DFT results

Zr2MnIr2RuAl2 (P-4m2) by MACE-MPA-0 (machine-learned potential) => bulk modulus B0 184 GPa
Au3Pd (I4/mmm) by DFT-HSE06 => bulk modulus B0 153 GPa
Cu7Ag2 (P-31m) by DFT-PBEsol => bulk modulus B0 153 GPa
dizirconium carbide (Zr2C) (P-3m1), keeping the Ti2C lattice by DFT-PBEsol => bulk modulus B0 247 GPa
Ti3MoZn2 (Cmmm) by DFT-PBEsol => bulk modulus B0 139 GPa
CuMgSe2 (Cmc2_1) by PET-OMat-S (machine-learned potential) => bulk modulus B0 52 GPa
TiRhCoCu (F-43m) by DFT-r2SCAN => bulk modulus B0 182 GPa
SrMg2Au2Sn2 (R-3m) by PET-MAD-S 1.6 (machine-learned potential) => bulk modulus B0 52 GPa
Ag2ZnSiTe4 (I-4), keeping the Na2ZnSiTe4 lattice by PET-OMat-S+D3(BJ) (machine-learned potential) => bulk modulus B0 22 GPa
CaB2S4 (Cccm) by DFT-r2SCAN => bulk modulus B0 54 GPa
Nb6PdGa (Pm-3) by PET-OMat-S (machine-learned potential) => bulk modulus B0 155 GPa
Hg2Zn2S3Te (R3m) by Stillinger-Weber (force field) => bulk modulus B0 87 GPa
NaScBi2O6 (R3) by DFT-PBEsol => bulk modulus B0 103 GPa
ScGaMgO4 (R3m) by DFT-PBEsol => bulk modulus B0 167 GPa
TaZn7 (Fm-3m) by DFT-r2SCAN => bulk modulus B0 112 GPa
Ba4AsTe2I (I4/mmm), keeping the Ba4SbTe2I lattice by DFT-PBEsol => bulk modulus B0 25 GPa
InGaSb2 (P3m1) by DFT (LDA) => bulk modulus B0 50 GPa
Bi4As2Se3 (P-3m1) by MACE-MPA-0+D3(BJ) (machine-learned potential) => bulk modulus B0 43 GPa
Sr5SSe4 (Immm) by SevenNet-0 (machine-learned potential) => bulk modulus B0 42 GPa
RbCu2Zn2As3 (P-4m2) by PET-OMat-S (machine-learned potential) => bulk modulus B0 37 GPa
W2SSeTe2 (P3m1) by r²SCAN+D3(BJ) => bulk modulus B0 49 GPa
CsZnP (P-6m2) by DFT-HSE06 => bulk modulus B0 36 GPa
NbV2Sn (Ama2) by PET-MAD-S 1.6 (machine-learned potential) => bulk modulus B0 147 GPa
V2GaC MAX phase by MACE-MPA-0 (machine-learned potential) => bulk modulus B0 176 GPa
Y2RePt3Si4 (P-4m2) by DFT-PBEsol => bulk modulus B0 177 GPa
BaZn2 (Imma) by MACE-MPA-0 (machine-learned potential) => bulk modulus B0 28 GPa
BaScSnF (P4/nmm) by vdW-DF3-opt2 => bulk modulus B0 40 GPa
Sr2Cu2BiSb (P-4m2) by DFT-HSE06 => bulk modulus B0 46 GPa
LiYO2 (P4/nmm) by DFT-PBEsol => bulk modulus B0 120 GPa
Sn3CuNi2 (R-3c) by DFT-PBEsol => bulk modulus B0 118 GPa
ZrRhPdPt (Pmmm) by DFT-PBEsol => bulk modulus B0 229 GPa
SrAg2Te2 (C2/c) by DFT-HSE06 => bulk modulus B0 32 GPa